We ran PBE0-D3(BJ)//ωB97X-D3(BJ) on gaseous Ga(NH2)(NHtBu)2 (name: amidobis(tert-butylamido)gallium) (remark: not checked against measurements; the ion is at best metastable) and found that its adiabatic electron affinity (EA_a) is -0.05 eV and its vertical photodetachment energy of the anion is 1.03 eV. We ran HSE06 on r²SCAN geometries on an O atom (bonded to 3 In and 1 Ga; to 2 In and 1 Ga without the defect; 3.42 Å from the defect) at an O vacancy holding one H (charge -1; as H on metal; the missing O was bonded to 3 In and 1 Ga; nearest metals In at 1.9 Å, Ga at 2.1 Å, In at 2.1 Å, In at 2.6 Å and In at 3.3 Å) in amorphous In-Ga oxide (In:Ga = 2:1) (remark: such values missed their lab check; a learned potential made the glass; the structure isn't a minimum in HSE06; it may ionize in a larger cell; metals trap two of the electrons, and in HSE06 such forms are almost never as stable as charge +1) and found that its ¹⁷O quadrupole coupling C_Q (eQV_zz/h) is 3.00 MHz.